Relaxed structures from a DFT study of BCl3 adsorbed on bare diamond(100), with symmetric dimers (2×1)

They can include metastable forms and reference structures, such as a clean host or a free molecule. Learned potentials proposed many of the starting structures, and made any amorphous part.

A slab (BC128Cl3H16), relaxed in r2SCAN+rVV10 with the first 64 atoms held:
148
Lattice="10.0616 0 0 0 10.0616 0 0 0 28" pbc="T T F"
H 0.001 0.067 5
H 2.516 0.067 5
H 5.032 0.066 5
H 7.547 0.067 5
H 0.001 2.549 5.038
H 2.516 2.549 5.038
H 5.032 2.549 5.038
H 7.547 2.549 5.038
H 0 5.096 5.001
H 2.516 5.096 5.001
H 5.031 5.096 5.001
H 7.546 5.096 5.001
H 0 7.579 5.038
H 2.516 7.579 5.038
H 5.031 7.579 5.038
H 7.546 7.579 5.038
C 0.001 0.481 6.013
C 2.516 0.481 6.013
C 5.032 0.481 6.013
C 7.547 0.481 6.013
C 0.001 2.103 6.038
C 2.516 2.103 6.038
C 5.032 2.103 6.038
C 7.547 2.103 6.038
C 0.001 5.511 6.014
C 2.516 5.511 6.014
C 5.031 5.511 6.014
C 7.547 5.511 6.014
C 0 7.133 6.038
C 2.516 7.133 6.038
C 5.031 7.133 6.038
C 7.547 7.133 6.038
C 1.258 0.115 6.818
C 3.774 0.115 6.818
C 6.289 0.115 6.818
C 8.805 0.115 6.818
C 1.258 5.146 6.818
C 3.774 5.146 6.818
C 6.289 5.146 6.818
C 8.804 5.146 6.818
C 1.258 2.451 6.853
C 3.774 2.451 6.853
C 6.289 2.451 6.853
C 8.805 2.451 6.853
C 1.258 7.481 6.852
C 3.774 7.481 6.853
C 6.289 7.481 6.853
C 8.804 7.481 6.853
C 1.258 3.819 7.641
C 3.774 3.819 7.641
C 6.289 3.819 7.641
C 8.804 3.819 7.641
C 1.258 8.85 7.641
C 3.774 8.85 7.641
C 6.289 8.85 7.641
C 8.804 8.85 7.641
C 1.258 1.255 7.83
C 3.774 1.255 7.829
C 6.289 1.255 7.83
C 8.805 1.255 7.829
C 1.258 6.286 7.829
C 3.774 6.286 7.83
C 6.289 6.286 7.83
C 8.804 6.286 7.83
C 0 3.821 8.565
C 2.516 3.821 8.565
C 5.031 3.821 8.565
C 7.546 3.821 8.565
C 0 8.851 8.565
C 2.516 8.851 8.565
C 5.031 8.852 8.566
C 7.546 8.852 8.565
C 0.001 1.257 8.681
C 2.516 1.258 8.681
C 5.031 1.258 8.682
C 7.547 1.258 8.681
C 0 6.288 8.681
C 2.516 6.288 8.681
C 5.031 6.288 8.682
C 7.546 6.288 8.681
C 0 2.564 9.438
C 2.516 2.565 9.438
C 5.031 2.564 9.438
C 7.547 2.565 9.438
C 0.001 7.595 9.438
C 2.516 7.595 9.438
C 5.031 7.596 9.438
C 7.546 7.595 9.438
C 0.001 0.014 9.601
C 2.516 0.014 9.601
C 5.031 0.014 9.601
C 7.547 0.014 9.601
C 0.001 5.045 9.6
C 2.516 5.045 9.601
C 5.031 5.045 9.601
C 7.546 5.045 9.601
C 1.258 2.567 10.274
C 3.774 2.567 10.275
C 6.289 2.567 10.275
C 8.805 2.567 10.274
C 1.258 7.596 10.275
C 3.774 7.597 10.275
C 6.289 7.597 10.275
C 8.805 7.596 10.275
C 1.258 0.013 10.544
C 3.774 0.014 10.544
C 6.289 0.014 10.544
C 8.804 0.013 10.544
C 1.258 5.045 10.543
C 3.774 5.045 10.544
C 6.289 5.045 10.544
C 8.804 5.045 10.543
C 1.258 1.378 11.328
C 3.774 1.378 11.329
C 6.289 1.378 11.329
C 8.804 1.378 11.328
C 1.258 6.408 11.327
C 3.774 6.408 11.329
C 6.289 6.408 11.329
C 8.805 6.408 11.327
C 1.259 3.709 11.351
C 3.773 3.709 11.353
C 6.289 3.709 11.354
C 8.804 3.709 11.351
C 1.258 8.739 11.354
C 3.773 8.739 11.354
C 6.289 8.739 11.354
C 8.805 8.738 11.354
C 0.001 1.848 12.012
C 2.516 1.853 12.006
C 5.031 1.85 12.012
C 7.547 1.853 12.007
C 0.001 3.224 12.019
C 2.516 3.226 12.028
C 5.031 3.225 12.025
C 7.547 3.226 12.029
C 0.001 6.878 12.013
C 2.516 6.879 12.011
C 5.031 6.88 12.01
C 7.547 6.878 12.011
C 0.001 8.252 12.023
C 2.516 8.253 12.025
C 5.031 8.255 12.027
C 7.547 8.252 12.023
Cl 8.541 0.011 14.758
Cl 1.489 0.111 14.8
B 10.015 0.875 15.112
Cl 9.949 2.457 15.822

A slab (BC128Cl3H16), relaxed in r2SCAN+rVV10 with the first 64 atoms held:
148
Lattice="10.0616 0 0 0 10.0616 0 0 0 28" pbc="T T F"
H 0.001 0.067 5
H 2.516 0.067 5
H 5.032 0.066 5
H 7.547 0.067 5
H 0.001 2.549 5.038
H 2.516 2.549 5.038
H 5.032 2.549 5.038
H 7.547 2.549 5.038
H 0 5.096 5.001
H 2.516 5.096 5.001
H 5.031 5.096 5.001
H 7.546 5.096 5.001
H 0 7.579 5.038
H 2.516 7.579 5.038
H 5.031 7.579 5.038
H 7.546 7.579 5.038
C 0.001 0.481 6.013
C 2.516 0.481 6.013
C 5.032 0.481 6.013
C 7.547 0.481 6.013
C 0.001 2.103 6.038
C 2.516 2.103 6.038
C 5.032 2.103 6.038
C 7.547 2.103 6.038
C 0.001 5.511 6.014
C 2.516 5.511 6.014
C 5.031 5.511 6.014
C 7.547 5.511 6.014
C 0 7.133 6.038
C 2.516 7.133 6.038
C 5.031 7.133 6.038
C 7.547 7.133 6.038
C 1.258 0.115 6.818
C 3.774 0.115 6.818
C 6.289 0.115 6.818
C 8.805 0.115 6.818
C 1.258 5.146 6.818
C 3.774 5.146 6.818
C 6.289 5.146 6.818
C 8.804 5.146 6.818
C 1.258 2.451 6.853
C 3.774 2.451 6.853
C 6.289 2.451 6.853
C 8.805 2.451 6.853
C 1.258 7.481 6.852
C 3.774 7.481 6.853
C 6.289 7.481 6.853
C 8.804 7.481 6.853
C 1.258 3.819 7.641
C 3.774 3.819 7.641
C 6.289 3.819 7.641
C 8.804 3.819 7.641
C 1.258 8.85 7.641
C 3.774 8.85 7.641
C 6.289 8.85 7.641
C 8.804 8.85 7.641
C 1.258 1.255 7.83
C 3.774 1.255 7.829
C 6.289 1.255 7.83
C 8.805 1.255 7.829
C 1.258 6.286 7.829
C 3.774 6.286 7.83
C 6.289 6.286 7.83
C 8.804 6.286 7.83
C 0.001 3.821 8.565
C 2.516 3.821 8.565
C 5.031 3.821 8.565
C 7.547 3.821 8.565
C 0.001 8.851 8.565
C 2.516 8.852 8.565
C 5.031 8.851 8.566
C 7.547 8.851 8.566
C 0.001 1.258 8.682
C 2.516 1.257 8.681
C 5.031 1.258 8.682
C 7.547 1.257 8.681
C 0.001 6.288 8.681
C 2.516 6.288 8.681
C 5.031 6.288 8.682
C 7.547 6.288 8.681
C 0.001 2.565 9.438
C 2.516 2.564 9.438
C 5.031 2.565 9.438
C 7.547 2.564 9.437
C 0.001 7.595 9.438
C 2.516 7.595 9.438
C 5.031 7.595 9.438
C 7.547 7.595 9.438
C 0.001 0.014 9.601
C 2.516 0.014 9.601
C 5.031 0.014 9.601
C 7.547 0.014 9.601
C 0.001 5.045 9.601
C 2.516 5.045 9.601
C 5.031 5.045 9.601
C 7.547 5.045 9.6
C 1.258 2.567 10.275
C 3.773 2.567 10.275
C 6.289 2.567 10.274
C 8.804 2.567 10.274
C 1.258 7.597 10.275
C 3.773 7.597 10.275
C 6.289 7.596 10.275
C 8.804 7.596 10.275
C 1.258 0.014 10.544
C 3.774 0.014 10.544
C 6.289 0.014 10.544
C 8.804 0.013 10.544
C 1.258 5.045 10.544
C 3.773 5.045 10.544
C 6.289 5.045 10.543
C 8.804 5.045 10.543
C 1.259 1.378 11.329
C 3.773 1.378 11.329
C 6.289 1.378 11.327
C 8.805 1.378 11.328
C 1.258 6.408 11.329
C 3.773 6.408 11.329
C 6.289 6.408 11.327
C 8.804 6.408 11.327
C 1.258 3.708 11.354
C 3.774 3.709 11.353
C 6.289 3.709 11.351
C 8.805 3.709 11.351
C 1.258 8.739 11.354
C 3.774 8.738 11.354
C 6.289 8.739 11.354
C 8.804 8.739 11.354
C 7.547 1.848 12.011
C 0 1.852 12.007
C 2.516 1.85 12.012
C 5.032 1.853 12.006
C 0 3.226 12.029
C 2.516 3.225 12.026
C 5.032 3.227 12.029
C 7.547 3.223 12.018
C 0.001 6.879 12.011
C 2.516 6.88 12.01
C 5.031 6.878 12.011
C 7.547 6.878 12.014
C 0 8.253 12.025
C 2.516 8.255 12.027
C 5.032 8.252 12.024
C 7.547 8.252 12.024
Cl 5.937 0.032 14.777
Cl 8.948 0.084 14.811
B 7.425 0.877 15.116
Cl 7.387 2.473 15.798

A slab (BC128Cl3H16), relaxed in r2SCAN+rVV10 with the first 64 atoms held:
148
Lattice="10.0616 0 0 0 10.0616 0 0 0 28" pbc="T T F"
H 0.001 0.067 5
H 2.516 0.067 5
H 5.032 0.066 5
H 7.547 0.067 5
H 0.001 2.549 5.038
H 2.516 2.549 5.038
H 5.032 2.549 5.038
H 7.547 2.549 5.038
H 0 5.096 5.001
H 2.516 5.096 5.001
H 5.031 5.096 5.001
H 7.546 5.096 5.001
H 0 7.579 5.038
H 2.516 7.579 5.038
H 5.031 7.579 5.038
H 7.546 7.579 5.038
C 0.001 0.481 6.013
C 2.516 0.481 6.013
C 5.032 0.481 6.013
C 7.547 0.481 6.013
C 0.001 2.103 6.038
C 2.516 2.103 6.038
C 5.032 2.103 6.038
C 7.547 2.103 6.038
C 0.001 5.511 6.014
C 2.516 5.511 6.014
C 5.031 5.511 6.014
C 7.547 5.511 6.014
C 0 7.133 6.038
C 2.516 7.133 6.038
C 5.031 7.133 6.038
C 7.547 7.133 6.038
C 1.258 0.115 6.818
C 3.774 0.115 6.818
C 6.289 0.115 6.818
C 8.805 0.115 6.818
C 1.258 5.146 6.818
C 3.774 5.146 6.818
C 6.289 5.146 6.818
C 8.804 5.146 6.818
C 1.258 2.451 6.853
C 3.774 2.451 6.853
C 6.289 2.451 6.853
C 8.805 2.451 6.853
C 1.258 7.481 6.852
C 3.774 7.481 6.853
C 6.289 7.481 6.853
C 8.804 7.481 6.853
C 1.258 3.819 7.641
C 3.774 3.819 7.641
C 6.289 3.819 7.641
C 8.804 3.819 7.641
C 1.258 8.85 7.641
C 3.774 8.85 7.641
C 6.289 8.85 7.641
C 8.804 8.85 7.641
C 1.258 1.255 7.83
C 3.774 1.255 7.829
C 6.289 1.255 7.83
C 8.805 1.255 7.829
C 1.258 6.286 7.829
C 3.774 6.286 7.83
C 6.289 6.286 7.83
C 8.804 6.286 7.83
C 0.001 3.821 8.565
C 2.516 3.821 8.565
C 5.031 3.821 8.565
C 7.547 3.821 8.565
C 0 8.851 8.565
C 2.516 8.852 8.565
C 5.031 8.852 8.566
C 7.547 8.851 8.566
C 0.001 1.258 8.682
C 2.516 1.258 8.681
C 5.031 1.258 8.682
C 7.547 1.257 8.681
C 0.001 6.288 8.681
C 2.516 6.288 8.681
C 5.031 6.288 8.682
C 7.547 6.288 8.681
C 0.001 2.565 9.438
C 2.516 2.564 9.438
C 5.031 2.565 9.438
C 7.547 2.564 9.438
C 0.001 7.595 9.438
C 2.516 7.596 9.438
C 5.031 7.595 9.438
C 7.547 7.595 9.438
C 0.001 0.014 9.601
C 2.516 0.014 9.601
C 5.031 0.014 9.601
C 7.547 0.014 9.601
C 0.001 5.045 9.601
C 2.516 5.045 9.601
C 5.031 5.045 9.601
C 7.547 5.045 9.6
C 1.258 2.567 10.275
C 3.773 2.567 10.275
C 6.289 2.567 10.274
C 8.804 2.567 10.274
C 1.258 7.597 10.275
C 3.773 7.597 10.275
C 6.289 7.596 10.275
C 8.804 7.596 10.275
C 1.258 0.014 10.544
C 3.774 0.014 10.544
C 6.289 0.014 10.544
C 8.805 0.013 10.544
C 1.258 5.045 10.543
C 3.773 5.045 10.544
C 6.289 5.045 10.543
C 8.804 5.045 10.543
C 1.259 1.378 11.329
C 3.773 1.378 11.329
C 6.289 1.378 11.328
C 8.805 1.378 11.328
C 1.258 6.408 11.328
C 3.773 6.408 11.329
C 6.289 6.408 11.327
C 8.804 6.408 11.327
C 1.258 3.709 11.353
C 3.774 3.709 11.353
C 6.289 3.709 11.351
C 8.805 3.709 11.351
C 1.258 8.739 11.354
C 3.774 8.739 11.354
C 6.289 8.739 11.354
C 8.804 8.738 11.354
C 7.547 1.848 12.012
C 0 1.853 12.007
C 2.516 1.85 12.012
C 5.032 1.853 12.007
C 0 3.226 12.028
C 2.516 3.225 12.025
C 5.032 3.226 12.028
C 7.547 3.224 12.019
C 0.001 6.878 12.011
C 2.516 6.88 12.01
C 5.031 6.879 12.011
C 7.547 6.878 12.014
C 0 8.253 12.024
C 2.516 8.255 12.027
C 5.032 8.253 12.024
C 7.547 8.252 12.024
Cl 9.065 0.049 14.771
Cl 6.053 0.067 14.779
B 7.565 0.873 15.107
Cl 7.577 2.458 15.816

A slab (BC128Cl3H16), relaxed in r2SCAN+rVV10 with the first 64 atoms held:
148
Lattice="10.0616 0 0 0 10.0616 0 0 0 28" pbc="T T F"
H 0.001 0.067 5
H 2.516 0.067 5
H 5.032 0.066 5
H 7.547 0.067 5
H 0.001 2.549 5.038
H 2.516 2.549 5.038
H 5.032 2.549 5.038
H 7.547 2.549 5.038
H 0 5.096 5.001
H 2.516 5.096 5.001
H 5.031 5.096 5.001
H 7.546 5.096 5.001
H 0 7.579 5.038
H 2.516 7.579 5.038
H 5.031 7.579 5.038
H 7.546 7.579 5.038
C 0.001 0.481 6.013
C 2.516 0.481 6.013
C 5.032 0.481 6.013
C 7.547 0.481 6.013
C 0.001 2.103 6.038
C 2.516 2.103 6.038
C 5.032 2.103 6.038
C 7.547 2.103 6.038
C 0.001 5.511 6.014
C 2.516 5.511 6.014
C 5.031 5.511 6.014
C 7.547 5.511 6.014
C 0 7.133 6.038
C 2.516 7.133 6.038
C 5.031 7.133 6.038
C 7.547 7.133 6.038
C 1.258 0.115 6.818
C 3.774 0.115 6.818
C 6.289 0.115 6.818
C 8.805 0.115 6.818
C 1.258 5.146 6.818
C 3.774 5.146 6.818
C 6.289 5.146 6.818
C 8.804 5.146 6.818
C 1.258 2.451 6.853
C 3.774 2.451 6.853
C 6.289 2.451 6.853
C 8.805 2.451 6.853
C 1.258 7.481 6.852
C 3.774 7.481 6.853
C 6.289 7.481 6.853
C 8.804 7.481 6.853
C 1.258 3.819 7.641
C 3.774 3.819 7.641
C 6.289 3.819 7.641
C 8.804 3.819 7.641
C 1.258 8.85 7.641
C 3.774 8.85 7.641
C 6.289 8.85 7.641
C 8.804 8.85 7.641
C 1.258 1.255 7.83
C 3.774 1.255 7.829
C 6.289 1.255 7.83
C 8.805 1.255 7.829
C 1.258 6.286 7.829
C 3.774 6.286 7.83
C 6.289 6.286 7.83
C 8.804 6.286 7.83
C 0 3.821 8.565
C 2.516 3.821 8.565
C 5.031 3.821 8.565
C 7.547 3.821 8.565
C 0 8.851 8.565
C 2.516 8.852 8.565
C 5.031 8.851 8.566
C 7.547 8.852 8.565
C 0.001 1.258 8.682
C 2.516 1.257 8.681
C 5.031 1.258 8.681
C 7.547 1.258 8.681
C 0.001 6.288 8.681
C 2.516 6.288 8.681
C 5.031 6.288 8.681
C 7.547 6.288 8.681
C 0.001 2.564 9.438
C 2.516 2.564 9.438
C 5.031 2.564 9.438
C 7.547 2.564 9.438
C 0.001 7.595 9.438
C 2.516 7.596 9.438
C 5.031 7.595 9.438
C 7.547 7.596 9.438
C 0.001 0.014 9.601
C 2.516 0.014 9.601
C 5.031 0.014 9.601
C 7.547 0.014 9.601
C 0.001 5.045 9.601
C 2.516 5.045 9.601
C 5.031 5.045 9.601
C 7.547 5.045 9.6
C 1.258 2.567 10.275
C 3.773 2.567 10.275
C 6.289 2.568 10.275
C 8.804 2.567 10.275
C 1.258 7.596 10.275
C 3.773 7.596 10.275
C 6.289 7.597 10.274
C 8.804 7.597 10.274
C 1.258 0.014 10.544
C 3.774 0.014 10.544
C 6.289 0.014 10.544
C 8.804 0.014 10.544
C 1.258 5.045 10.544
C 3.773 5.045 10.543
C 6.289 5.044 10.543
C 8.804 5.044 10.543
C 1.258 1.378 11.329
C 3.774 1.378 11.329
C 6.289 1.378 11.329
C 8.804 1.378 11.33
C 1.258 6.408 11.329
C 3.774 6.408 11.328
C 6.288 6.407 11.327
C 8.805 6.408 11.326
C 1.258 3.709 11.353
C 3.773 3.709 11.353
C 6.289 3.708 11.351
C 8.804 3.708 11.352
C 1.258 8.739 11.354
C 3.773 8.739 11.354
C 6.289 8.739 11.352
C 8.805 8.739 11.353
C 2.516 1.85 12.012
C 0 1.851 12.009
C 5.031 1.852 12.008
C 7.547 1.853 12.008
C 0.001 3.226 12.026
C 2.516 3.224 12.025
C 5.031 3.226 12.027
C 7.547 3.227 12.029
C 0 6.878 12.013
C 2.516 6.88 12.01
C 5.032 6.878 12.013
C 7.547 6.881 12.003
C 0 8.252 12.022
C 2.516 8.254 12.027
C 5.032 8.252 12.022
C 7.547 8.256 12.028
Cl 5.986 0.039 14.745
Cl 8.996 10.008 14.797
B 7.461 9.24 15.106
Cl 7.396 7.659 15.822

A slab (BC128Cl3H16), relaxed in r2SCAN+rVV10 with the first 64 atoms held:
148
Lattice="10.0616 0 0 0 10.0616 0 0 0 28" pbc="T T F"
H 0.001 0.067 5
H 2.516 0.067 5
H 5.032 0.066 5
H 7.547 0.067 5
H 0.001 2.549 5.038
H 2.516 2.549 5.038
H 5.032 2.549 5.038
H 7.547 2.549 5.038
H 0 5.096 5.001
H 2.516 5.096 5.001
H 5.031 5.096 5.001
H 7.546 5.096 5.001
H 0 7.579 5.038
H 2.516 7.579 5.038
H 5.031 7.579 5.038
H 7.546 7.579 5.038
C 0.001 0.481 6.013
C 2.516 0.481 6.013
C 5.032 0.481 6.013
C 7.547 0.481 6.013
C 0.001 2.103 6.038
C 2.516 2.103 6.038
C 5.032 2.103 6.038
C 7.547 2.103 6.038
C 0.001 5.511 6.014
C 2.516 5.511 6.014
C 5.031 5.511 6.014
C 7.547 5.511 6.014
C 0 7.133 6.038
C 2.516 7.133 6.038
C 5.031 7.133 6.038
C 7.547 7.133 6.038
C 1.258 0.115 6.818
C 3.774 0.115 6.818
C 6.289 0.115 6.818
C 8.805 0.115 6.818
C 1.258 5.146 6.818
C 3.774 5.146 6.818
C 6.289 5.146 6.818
C 8.804 5.146 6.818
C 1.258 2.451 6.853
C 3.774 2.451 6.853
C 6.289 2.451 6.853
C 8.805 2.451 6.853
C 1.258 7.481 6.852
C 3.774 7.481 6.853
C 6.289 7.481 6.853
C 8.804 7.481 6.853
C 1.258 3.819 7.641
C 3.774 3.819 7.641
C 6.289 3.819 7.641
C 8.804 3.819 7.641
C 1.258 8.85 7.641
C 3.774 8.85 7.641
C 6.289 8.85 7.641
C 8.804 8.85 7.641
C 1.258 1.255 7.83
C 3.774 1.255 7.829
C 6.289 1.255 7.83
C 8.805 1.255 7.829
C 1.258 6.286 7.829
C 3.774 6.286 7.83
C 6.289 6.286 7.83
C 8.804 6.286 7.83
C 2.516 3.821 8.564
C 5.035 3.819 8.571
C 7.547 3.819 8.565
C 10.058 3.819 8.571
C 0.001 8.851 8.564
C 2.516 8.851 8.565
C 5.031 8.851 8.564
C 7.547 8.851 8.563
C 2.516 1.257 8.68
C 5.034 1.26 8.685
C 7.547 1.258 8.679
C 10.06 1.26 8.685
C 0 6.288 8.68
C 2.516 6.288 8.68
C 5.032 6.288 8.681
C 7.547 6.289 8.679
C 2.516 2.564 9.434
C 7.547 2.561 9.438
C 0.001 7.595 9.437
C 2.516 7.595 9.438
C 5.031 7.595 9.437
C 7.547 7.596 9.436
C 5.042 2.564 9.453
C 10.051 2.564 9.453
C 0.001 0.013 9.598
C 2.516 0.014 9.599
C 5.031 0.014 9.598
C 7.547 0.012 9.594
C -0.001 5.045 9.599
C 2.516 5.046 9.599
C 5.032 5.045 9.599
C 7.547 5.046 9.595
C 1.258 2.569 10.273
C 3.773 2.569 10.273
C 6.321 2.564 10.301
C 8.773 2.564 10.301
C 1.258 7.597 10.274
C 3.773 7.597 10.274
C 6.289 7.599 10.272
C 8.804 7.599 10.272
C 1.258 0.014 10.541
C 3.774 0.014 10.541
C 6.289 0.013 10.534
C 8.805 0.013 10.534
C 1.258 5.045 10.541
C 3.774 5.045 10.541
C 6.292 5.045 10.536
C 8.801 5.045 10.536
C 1.258 1.379 11.324
C 3.774 1.379 11.324
C 6.305 1.376 11.319
C 8.789 1.376 11.32
C 1.256 3.709 11.347
C 3.776 3.709 11.347
C 6.303 3.705 11.343
C 8.791 3.705 11.343
C 1.258 6.408 11.328
C 3.774 6.408 11.328
C 6.29 6.408 11.326
C 8.803 6.408 11.326
C 6.288 8.74 11.348
C 8.805 8.739 11.348
C 1.259 8.739 11.352
C 3.773 8.74 11.352
C 2.516 1.852 12.012
C 5.038 1.859 11.98
C 10.056 1.859 11.98
C 2.516 3.227 12.021
C 5.038 3.233 12.02
C 10.055 3.233 12.02
C -0.001 6.881 12.009
C 2.516 6.881 12.009
C 5.032 6.881 12.01
C 7.547 6.889 11.999
C 0 8.255 12.022
C 2.516 8.255 12.026
C 5.032 8.255 12.022
C 7.547 8.263 12.03
C 7.547 1.694 12.177
C 7.547 3.345 12.157
B 7.546 1.025 13.623
Cl 7.547 4.092 13.778
Cl 6.06 0.604 14.434
Cl 9.033 0.603 14.434
